Calculated properties

| formula | symmetry | functional | density of states within about 0.2 eV of the Fermi energy [states/eV per atom] |
|---|---|---|---|
| ordered Ta0.8Nb0.2N | P-6m2, hexagonal | OFR2 | 0.035 |